At the r²SCAN level, the (11-20) surface plane of calcium magnesium silicide Ca3Mg6Si5 (P63/m, no. 176) shows a surface energy of 0.90 J/m².
According to r²SCAN, SnAu6Ge3Si6P12(21-31) surface (R3m, no. 160) (remark: perhaps lowered by a distortion) has a surface energy of 0.87 J/m².
According to r²SCAN, Co4Ge3Sb6Se3(3-1-21) surface (R-3, no. 148) (non-spin-polarized) has a surface energy of 0.94 J/m².
At the r2SCAN+rVV10 level, the (11-1) surface plane of zirconium titanium oxide ZrTiO4 (P21, no. 4) shows a surface energy of 1.27 J/m².
At the r²SCAN level, the (114) surface of ZnGa2SnP4 (I-4) shows a surface energy of 1.00 J/m².
At the r²SCAN level, Al2AsP(112) surface (P-4m2, no. 115) shows a surface energy of 0.94 J/m².
At the r²SCAN level, the (11-22) surface plane of scandium boride ScB3 (P6/mmm, no. 191) shows a surface energy of 1.53 J/m².
At the r²SCAN level, intermetallic Fe8NiRh3(113) surface (P4/mmm, no. 123) shows a surface energy of 2.26 J/m².
According to r²SCAN, Ga2HgSiP4(100) surface (I-42m, no. 121) has a surface energy of 0.93 J/m².
According to r2SCAN+rVV10, the (103) surface of MgZn3Te4 (I-42m) has a surface energy of 0.56 J/m².
According to r²SCAN, epsilon-CoSi(100) surface (non-spin-polarized) has a surface energy of 2.11 J/m².
At the r²SCAN level, the (011) surface of Pd4Pt16As5Se11 (P1) shows a surface energy of 0.98 J/m².